First-principles data

## amorphous InGaZnO_x (In/Ga/Zn molar ratio 3/1/2), O atom (bonded to 3 In and 1 Zn; 3.67 Å from the defect) at interstitial H (charge +1; as a hydroxyl; nearest metals In at 2.4 Å, In at 2.4 Å, Ga at 2.4 Å, Zn at 2.6 Å and Zn at 3.2 Å)
DFT (r2SCAN) results
remark: not checked against measurements; a learned potential made the glass; without the cell's charged background, about 0.2 eV higher per unit of positive charge; with the core hole its sign may differ
initial-state contribution to the O 1s binding energy shift from the average over O atoms in the defect-free film: -0.10 eV
initial-state ΔBE(O 1s) vs. the same atom without the defect: 0.10 eV

## Ge(111) with 100% of its topmost atoms present as Ge–H (one H each), band of the rock of CH3 bonded to N (mixed with the antisymmetric deformation of CH3 bonded to N; the highest in wavenumber of 3 such; 3 modes per cell) at the reacting site after the step Ge-H* + Hf(NMe2)4 → Ge-Hf(NMe2)3* + HNMe2, 1.2 nm² per periodic cell
DFT-PBEsol results
remark: not checked against measurements; the product may have lower forms
infrared intensity per cell for polarization perpendicular to the surface: 15 km/mol

## w-AlN with 25% of the cation sites occupied by Mg and 25% by Hf (dopants in fully substituted c-axis columns), Al24Mg12Hf12N48 supercell, zero stress, monodomain
DFT-PBEsol results
remark: not checked against measurements
piezoelectric coefficient e33: 3.16 C/m²
piezoelectric coefficient e31: -0.87 C/m²
piezoelectric coefficient e15: -0.20 C/m²
e31,f: -3.02 C/m²

## rearranged bare monoclinic HfO2(001) after adsorption of 8.5 HBr/nm², removal of one surface atom as HfBr4(g), 1.05 nm² slab cell
rev-vdW-DF2//r2SCAN+rVV10 results
remark: not checked against measurements; a rebuilt layer, which a real surface needn't reach; an upper bound
ΔE_removal at the most favorable site found, with any ligands drawn from the surface: 2.26 eV

## bare α-quartz SiO2(0001) with surface bonds closed into ≡Si–O–Si≡ bridges, one impact of a neutral 25 eV Ar atom, perpendicular impact, aimed 1.66 Å laterally from a surface O at the very top and 1.59 Å from a deeper O 0.2 Å beneath the top, 0 K slab, at the instant of greatest force on the projectile
RPBE on r2SCAN geometries results
remark: not checked against measurements; one trajectory, not a mean
E_pot relative to the resting slab plus the isolated projectile: 8.21 eV

## gallium zinc oxide (amorphous, 1 Ga per 1 Zn), Ga atom (neighbours O at 1.86, 1.87, 1.88, 2.09 and 2.15 Å; nearest metal Zn at 2.90 Å; 2.61 Å from the defect) at interstitial H (charge +1; as a hydroxyl; nearest metals Ga at 2.4 Å, Zn at 2.6 Å, Zn at 2.6 Å, Ga at 2.6 Å and Zn at 2.7 Å)
DFT (r2SCAN) results
remark: not checked against measurements; a learned potential made the glass; without the cell's charged background, about 0.2 eV higher per unit of positive charge; with the core hole its sign may differ
initial-state contribution to the Ga 1s binding energy shift from the average over Ga atoms in the defect-free film: 0.62 eV
initial-state ΔBE(Ga 1s) vs. the same atom without the defect: 0.62 eV

## amorphous InGaZnO_x (In/Ga/Zn molar ratio 2/3/1), In atom (bonded to 5 O; to 6 O without the defect; 2.55 Å from the defect) at an O vacancy holding one H (charge +1; as H on metal; the missing O was bonded to 2 In and 1 Ga; nearest metals Ga at 1.9 Å, In at 1.9 Å, In at 2.5 Å, Ga at 2.9 Å and Zn at 3.0 Å)
HSE06 on r2SCAN geometries results
remark: such values missed their lab check, which had only other elements; a learned potential made the glass
¹¹⁵In C_Q: 248 MHz

## gallium nitride (GaN), substitutional ruthenium on the gallium site (RuGa), charge 0, spin 1/2, about Cs symmetry, nucleus: Ga with 4 N at 1.93 to 1.96 Å, 6.39 Å from the atom with the most spin, mean of 2 alike
DD-PBE0 on HSE06 geometries results
remark: the isotropic part lacks core polarization
⁶⁹Ga isotropic hyperfine coupling: 12.3 MHz
axial hyperfine coupling constant b of ⁶⁹Ga (with A∥ = a + 2b): 0.54 MHz

## polar orthorhombic Hf0.25Zr0.75O2 (space group 29) with cation-site Ga at 6.25% and compensating O vacancies on 1.56% of the O sublattice, zero pressure, one Zr23Hf7Ga2O63 SQS
DFT (LDA) results
mean static dielectric constant at fixed strain: 26.9
ε_11^S (static, a = long axis): 21.0
static relative permittivity ε_r along the b axis at constant strain: 26.8
static dielectric constant along the polar c axis at fixed strain: 32.8

## MgO(111) (hydroxylated, bridging OH: 13.1 nm⁻²), C atom (bonded to 3 H and Ga; one of 3 alike) of intact adsorbed GaMe3, θ = 1.09 nm⁻²
PBEsol ΔSCF on r2SCAN+rVV10 geometries results
remark: not checked against measurements
C 1s core-level shift relative to C bonded to 3 H and Ga in gas-phase GaMe3: -2.74 eV

## 4H-SiC, sulfur–vacancy defect pair (SC–VSi), 4H polytype, charge +1, spin 3/2, on the hexagonal site of Si and the quasi-cubic site of C, about Cs symmetry, nucleus: Si with 4 C at 1.85 to 1.90 Å, 1.85 Å from the atom with the most spin, mean of 2 alike
hybrid DFT (HSE06) results
remark: a state with opposed spins is lower; the ground state is unsure; the isotropic part lacks core polarization
eigenvalue of A(²⁹Si) closest to zero: 10.5 MHz
intermediate-magnitude principal value of the ²⁹Si hyperfine tensor: 10.8 MHz
largest-magnitude principal component of A(²⁹Si): 11.1 MHz

## InGaZnO4 in the amorphous state, O atom (bonded to 2 In and 2 Zn; 3.68 Å from the defect) at an O vacancy with one H 3.5 Å away (charge -1; as H on metal; the missing O was bonded to 3 In and 1 Zn; the metals nearest to the vacant site are Zn at 1.5 Å, Zn at 1.7 Å, Zn at 1.8 Å, Zn at 2.4 Å and Zn at 3.2 Å)
DFT (r2SCAN) results
remark: not checked against measurements; a learned potential made the glass; metals trap two of the electrons, and in HSE06 such forms are almost never as stable as charge +1; includes a lasting rearrangement of the glass; without the cell's charged background, about 0.2 eV higher per unit of positive charge; with the core hole its sign may differ
initial-state contribution to the O 1s binding energy shift from the average over O atoms in the defect-free film: -0.09 eV
initial-state ΔBE(O 1s) vs. the same atom without the defect: -0.20 eV